Formula, Space group, Functional, Remark, Result
Cs1 F8 Nb1 Tl2, P2/m, r2SCAN shifted to the HSE06 gap, -, onset of direct absorption at 1 per μm 3.83 eV; calculated onset above band gap 0.07 eV; onset of direct absorption at 10 per μm 5.36 eV; direct absorption at 589 nm 0.00 per μm; efficiency of an ideal solar cell 0.5 μm thick by direct absorption 0.2 %
K2ThNpO6, Fm-3m, DFT-r2SCAN, -, calculated band gap 2.23 eV
Br1 F2 I1 Sr2, P4mm, r2SCAN+rVV10, -, formation energy -3.29 eV/atom
LaPd2Al2, P4/nmm, DFT-r2SCAN, elastically unstable, density 6.83 g/cm³